Computed values

Compound; Symmetry; Case; Theory; Remark; Result
perovskite SrHfO3 supercell of 8 formula units with 1 Hf replaced by Mg and 1 O removed; -; stress-free P1 cell, most stable ordering found, pseudocubic frame with a ≤ b ≤ c; GGA-PBEsol; "not checked against measurements; includes local shifts around the defects"; "mean polar off-centring of hafnium along the a axis 0.013 Å; polar displacement parallel to b averaged over hafnium sites 0.037 Å; polar displacement parallel to c averaged over hafnium sites 0.007 Å; polarization P from ionic displacements and formal charges 4.5 μC cm⁻²"
gaseous CH3I; -; name: iodomethane; binary-encounter-Bethe (BEB) theory on Hartree-Fock orbitals with an ωB97M-V threshold; not checked against measurements; "Maxwellian-averaged ionization rate coefficient at an electron temperature of 2 eV 5.4e-16 m³/s; Maxwellian-averaged ionization rate coefficient at an electron temperature of 3 eV 3.5e-15 m³/s; Maxwellian-averaged ionization rate coefficient at an electron temperature of 5 eV 1.8e-14 m³/s; Maxwellian-averaged ionization rate coefficient at an electron temperature of 10 eV 7.7e-14 m³/s"
AlN; -; missing aluminum atom (v_{Al}), μ_tot(q = +1) = 2 μB, μ_tot(q = 0) = 3 μB; HISS; "may be a broken-symmetry spin state; this method missed its lab check"; "(+1/0) thermodynamic transition level above the valence band edge 1.67 eV; (+1/0) thermodynamic transition level below the conduction band edge 4.94 eV"
Pca2₁ Hf0.5Zr0.5O2 with 9.38% Ti on the cation sites; -; σ = 0, one Zr15Hf14Ti3O64 SQS supercell, coherent polarization reversal with polar/spacer layer exchange; r²SCAN; "the same calculation in r2SCAN+rVV10 missed its lab check; another path to the same state is lower; real films switch at far lower fields"; "intrinsic coercive field from the maximum slope of the switching path, forward 8.5 MV/cm; intrinsic coercive field from the maximum slope of the switching path, backward 8.8 MV/cm"
gas-phase reaction Pt(acac)2 + H2O → Pt(OH)(acac) + Hacac; -; acac: acetylacetonato; ωB97M-V//PBE0-D3(BJ); not checked against measurements; "ΔrH(298 K) 203.1 kJ mol⁻¹; Gibbs free energy of reaction at 298 K and 1 bar 179 kJ mol⁻¹; Gibbs free energy of reaction at 500 K and 1 bar 162 kJ mol⁻¹; Gibbs free energy of reaction at 700 K and 1 bar 145 kJ mol⁻¹"
the reaction Hf(N(CH3)2)3(NH2)* → Hf(N(CH3)2)3* + NH2* on Hf/N-terminated HfN(100); -; -; harmonic transition-state theory on RPBE//rev-vdW-DF2; -; "base-10 logarithm of the forward reaction rate constant in s⁻¹ at 200 °C 2.9; base-10 logarithm of the forward reaction rate constant in s⁻¹ at 300 °C 4.8; base-10 logarithm of the forward reaction rate constant in s⁻¹ at 400 °C 6.1"
α-cristobalite SiO2(101) with 4.9 single silanols per nm²; -; "Hf atom (in C6H20GeHfN3O3; bonded to 3 N and O, and to O of the surface) of the adsorbed product of the step Ge-O-H* + Hf(NMe2)4 → Ge-O-Hf(NMe2)3* + HNMe2 (earlier: GeCl4 binds at O-H and loses Cl as HCl, then H2O replaces the grafted group's Cl with OH, releasing HCl (three times)), coverage 0.61 per nm²"; r2SCAN on r2SCAN+rVV10 geometries; the product may have lower forms; "Bader atomic charge q(Hf) in the electronic ground state 2.42 e; q_Bader(Hf) with the core hole (hole charge included) 2.45 e; Bader electron gain ΔN of the adsorbate in response to core ionization (overestimates the transferred charge) 0.11"
3C-SiC; F-43m; O on C's site next to a vacancy of C, in its lowest form at each charge; HSE; not checked against measurements; "lowest principal elastic dipole moment at charge 0 (positive sign: defect expands the lattice) -27.0 eV; P2 (q = 0), elastic dipole tensor eigenvalue with P1 ≤ P2 ≤ P3 (positive for expansion) 3.8 eV; highest principal component of the elastic dipole tensor, P_max (charge state 0, positive for expansion of the host) 15.6 eV"
the gas-phase reaction SiF3(NHiPr) → SiF3 + NHiPr; -; -; PBE0-D3(BJ); not checked against measurements; "ΔH_diss(298 K) of the bond 453.8 kJ mol⁻¹; molar reaction entropy Δ_rS_m at 298 K and 1 bar 181 J/(mol K)"
bare CoSi2(111), ending in a Si-Co-Si trilayer; -; "Cl atom (in CH3Cl2Si; bonded to Si) of reacted SiMeCl3 (split into CH3Cl2Si (on Co and Si) and Cl (on Co and Si)), coverage 0.91 per nm²"; r2SCAN on r2SCAN+rVV10 geometries; other products may be lower; "Bader atomic charge q(Cl) in the electronic ground state -0.75 e; q_Bader(Cl) with the core hole (hole charge included) -0.06 e; Bader electron gain ΔN of the adsorbate in response to core ionization (overestimates the transferred charge) 0.57"
a-InGaZnO (In:Ga:Zn = 2:3:1); -; "O atom (bonded to 1 In and 2 Ga; 2.67 Å from the defect) at an O vacancy holding one H (charge +1; as H on metal; the missing O was bonded to 1 In and 2 Ga; nearest metals Ga at 1.7 Å, In at 2.0 Å, Ga at 2.8 Å, Ga at 2.9 Å and Ga at 3.3 Å)"; r²SCAN; "not checked against measurements; a learned potential made the glass; without the cell's charged background, about 0.2 eV higher per unit of positive charge; with the core hole its sign may differ"; "initial-state ΔBE(O 1s) vs. the O mean in the defect-free film -0.39 eV; initial-state O 1s core-level binding energy shift relative to the same atom in the defect-free structure -0.18 eV"
a free-standing (011) film of 8 cation layers cut from polar orthorhombic (Pca21) Hf0.5Zr0.5O2; -; polar axis c, Hf and Zr in alternate planes, with 3 H2O taken up on each face and 1 × (H⁺ taken off on the positive face and H⁺ added on the negative face) per 37 Å² cell; r2SCAN+rVV10; not checked against measurements; "surface energy σ (mean of both faces, relative to the crystal and free H2O at 0 K) -0.07 J m-2; formation energy relative to monoclinic P21/c bulk and gas-phase H2O at 0 K 17.5 meV per cation; parent bulk phase energy with the monoclinic (P21/c) bulk set to zero 38.7 meV per cation"
amorphous In-Ga-Zn oxide (In:Ga:Zn = 1:3:2); -; "O atom (bonded to 2 Ga and 1 Zn; 3.09 Å from the defect) at an O vacancy holding one H (charge -1; as H on metal; the missing O was bonded to 1 Ga and 3 Zn; nearest metals Ga at 1.6 Å, Zn at 1.6 Å, Ga at 2.0 Å, Ga at 3.2 Å and Ga at 3.3 Å)"; LAK on r2SCAN geometries; "such values missed their lab check; a learned potential made the glass; it may ionize in a larger cell; metals trap two of the electrons, and in HSE06 such forms are almost never as stable as charge +1"; C_Q (e²qQ/h) of ¹⁷O 3.87 MHz
atomic H adsorbed on Al-terminated θ-CuAl2(001) precovered with 2.2 acac per nm²; -; 1.83 nm² cell, acac: acetylacetonate; rev-vdW-DF2; "this method missed its lab check on clean surfaces; the layer has a lower arrangement that the search missed; the clean surface's cell may differ in width"; ΔE_ads relative to the clean surface (positive = weaker adsorption) -0.19 eV
gaseous SnCl2(NEtMe); -; name: dichloro(ethylmethylamido)tin; ωB97X-D3(BJ); -; "stockholder (Hirshfeld) charge on Sn 0.32 e; least positive Hirshfeld charge at a single Cl center -0.30 e; maximum Cl partial atomic charge (Hirshfeld) -0.28 e; NMeEt ligand charge (Hirshfeld) 0.26 e; Hirshfeld spin on Sn 0.01; minimum stockholder (Hirshfeld) spin population at an individual Cl atom 0.00"
a-InGaZnO (In:Ga:Zn = 1:1:2); -; "Zn atom (neighbours O at 1.90, 1.91 and 2.01 Å; nearest metal Ga at 2.84 Å; 1.97 Å from the defect) at an O vacancy (charge +1; the missing O was bonded to 1 Ga and 2 Zn; nearest metals Ga at 1.8 Å, Zn at 2.0 Å, Zn at 2.4 Å, Zn at 3.5 Å and Zn at 3.7 Å)"; r²SCAN; "not checked against measurements; a learned potential made the glass; the isotropic part lacks core polarization; this form is never the stable one in HSE06"; "contact hyperfine coupling to the Zn-67 nucleus 72.8 MHz; zinc-67 principal hyperfine parameter A of smallest magnitude 62.8 MHz; ⁶⁷Zn HFC tensor principal value of intermediate magnitude 70.2 MHz; principal ⁶⁷Zn HFCC (largest in magnitude) 85.4 MHz"
amorphous Al2O3 between Mo(110) electrodes with 6.2 more O per nm²; -; "Mo atom (bonded to 1 H at 1.89 Å, 1 O at 2.14 Å and 6 Mo at 2.61 to 3.21 Å; bonded to the added H; in the electrode's outer plane) at interstitial H (1.1 Å outside the electrode's outer plane) in a stack"; r2SCAN ΔSCF; "atoms' shifts narrowly missed their lab check; one small model of the interface; the stack has a lower, rebuilt form"; ΔBE (Mo 3d, same atom, with defect minus without) 0.11 eV
aqueous conversion of [Cu(C3H6NO3)(H2O)4]⁺ (octahedral, doublet, ligand bound by 1 amine N and 1 carboxyl O, protonated at alcohol O) to [Cu(C3H6NO3)(H2O)3]⁺ (square pyramidal, doublet, ligand bound by 1 amine N and 1 carboxyl O, protonated at alcohol O); -; "balanced by liquid water; ligand, in any protonation state: L-serinate"; LC-ωPBE-D3(BJ)/SMD//B3LYP-D4 with no outer waters; not checked against measurements; standard free energy change ΔG° at 25 °C -4.8 kJ mol⁻¹
wurtzite GaN with Lu on 16.7% of the cation sites; -; (0001) film at -3% biaxial strain, one quasi-random Ga40Lu8N48 cell; r²SCAN; not checked against measurements; thickness coupling coefficient kt² 0.8 %
amorphous InGaZnO4 (cooled at 270 K/ps); -; "O atom (bonded to 1 In, 2 Ga and 1 Zn; 3.26 Å from the defect) at interstitial H (charge -1; as a hydroxyl; nearest metals Ga at 2.2 Å, Ga at 2.3 Å, Ga at 2.6 Å, Zn at 2.7 Å and Ga at 2.8 Å)"; HSE06 on r2SCAN geometries; "such values missed their lab check; a learned potential made the glass; metals trap two of the electrons, and in HSE06 such forms are almost never as stable as charge +1; includes a lasting rearrangement of the glass"; C_Q (e²qQ/h) of ¹⁷O -4.06 MHz
SiHBr_ads on molybdenum (110); -; -; r2SCAN+rVV10//rev-vdW-DF2; "the same calculation in rev-vdW-DF2 missed its lab check; some starts fell apart, so it may be short-lived"; E_f [SiH4(g)/HBr(g)/H2(g) reference] -2.94 eV
gaseous PtCl; -; name: platinum monochloride; ωB97M-V//ωB97X-D3(BJ); not checked against measurements; ionization energy without geometry relaxation 9.67 eV
oxygen vacancy near the a-HfO2/a-InGaZnO4 interface; -; layer: amorphous InGaZnO4, distance from interface 1: 1.4 Å, bonded atoms: 1 Ga + 2 Zn; HSE; "one site in one model; a metastable level; the glass itself may hold the carrier; includes a wider rearrangement of the stack; the carrier is trapped on other atoms nearby; not converged with the cell's size; this method missed its lab check"; "trap energy ET − EV for the +1/0 transition, with respect to the a-InGaZnO4 valence band 2.62 eV; EC − Et (+1/0, a-InGaZnO4) 0.00 eV; trap energy ET − EV for the +1/0 transition, with respect to the a-HfO2 valence band 2.36 eV; EC − Et (+1/0, a-HfO2) 3.19 eV"
gas-phase dissociative ionization e⁻ + Ti(NHMe)(OMe)3 → Ti(NHMe)(OMe)2 + OCH3⁺ (rearranged) + 2 e⁻; -; -; r2SCAN-D4//ωB97X-D3(BJ); not checked against measurements; thermochemical reaction threshold ΔE(0 K) 11.54 eV
gas-phase dissociation AlBr3(SMe2)⁺ → AlBr2(SMe2) + Br⁺; -; -; ωB97M-V//ωB97X-D3(BJ); not checked against measurements; energy change on dissociation at 0 K 6.82 eV
O interstitial at the asymmetric 86° (8 -9 1 5)/(4 -3 -1 -15) grain boundary in hcp Ru; -; site no. 27 of 143 in order of increasing energy from a machine-learning potential, 0.97 solutes per nm²; GGA-PBEsol; not checked against measurements; impurity segregation energy from the most stable site in the ruthenium bulk (negative if the impurity is bound) -1.90 eV
wurtzite Ga0.75Sc0.25N with Al on 25% of the cation sites; -; stress-free, one quasi-random Ga24Sc12Al12N48 cell; HSE; this method missed its lab check; calculated energy band gap (counting any defect levels) 4.11 eV
hydroxylated (0001) face of hexagonal-phase La2O3 in a rearranged configuration with OH, after exchanging 2.5 OH per square nanometer for fluorine; -; 1.20 nm² surface cell; r2SCAN+rVV10; -; "q_La from Bader analysis before modification, averaged over surface La that will bond to 1 added F 2.15 e; mean net atomic charge (Bader) after modification, surface La with 1 added F neighbours 2.17 e; mean La–O back-bond length before modification, for back bonds that stay intact, surface La bonded to 1 of the added F 2.547 Å; avg. La-O back bond length, modified surface, intact bonds, surface La with 1 added F 2.528 Å"
amorphous Al2O3 with an amorphous ZrO2 overlayer; -; "O atom (bonded to 2 Al at 1.86 to 1.92 Å and 2 Zr at 2.16 to 2.25 Å; 0.2 Å into the amorphous ZrO2 from the interface) in a stack"; r2SCAN ΔSCF on HSE06 geometries; "atoms' shifts narrowly missed their lab check; one small model of the interface"; oxygen 1s binding energy minus its average over the interior of the amorphous ZrO2 layer 1.36 eV
Pt(CO)2* → Pt(CO)* + CO* reaction on silicon-terminated PtSi(011) (axes b < a < c); -; -; rev-vdW-DF2; this method puts whole depositions too far uphill; reaction energy relative to isolated adsorbed species, without coadsorbate interactions 0.31 eV
adsorbate-free W(110) surface; -; ordered monolayer of the amine C6H7N (R-NH2 → RNH2*, R = phenyl), packing density 3.54 molecules/nm², 1 per supercell; rev-vdW-DF2; this kind of calculation missed its lab check; monolayer thickness (top atom of the uncoated surface to top atom of the molecules, excluding H) 5.1 Å
(0001) surface of fluorinated α-Al2O3, 10.2 F atoms/nm²; -; top Al atom (originally bonded to 3 F and 3 O) carrying 3 CH3 (the surface has 3 F fewer), rebuilt surface, 1.37 nm² simulation cell; r2SCAN+rVV10; "a state may be metastable; the starting site has a lower form; the surface has many rebuilt forms, and lower ones may exist"; "Al Bader charge 2.43 e; total ligand charge by Bader partitioning -2.28 e; Al atom outward displacement 0.58 Å; shortest Al–surface bond length 1.83 Å; number of bonds still linking the Al atom to the surface 1"